Simulation summary

Task: estimate the r2SCAN result for Al3 Mg5 in No. 38 (remark: doubtful: it includes the strain energy of another functional's geometry).
Answer: ΔH_mix from the P63/mmc end members Mg and Al 12.01 meV per atom

Q: What does PBE give for MgAl7 in P-6m2 (remark: doubtful)?
A: The ΔH_mix from the P63/mmc end members Mg and Al is 4.059 meV per atom.

Task: estimate the r2SCAN result for Al5 Mg3 in No. 38 (remark: doubtful: it includes the strain energy of another functional's geometry).
Answer: ΔH_mix from the P63/mmc end members Mg and Al 9.094 meV per atom